DFT results

Compound  Case  Theory  Remark  Total energy minus that of the polar form [meV per 8-atom cell]
NbOI2-type NbOClBr monolayer with Cl-bridged metal dimers (Cl and Br alternating on the bridges)  with no polar displacement, on the polar form's lattice  HSE06 on r²SCAN+rVV10 geometries  not checked against measurements  71.16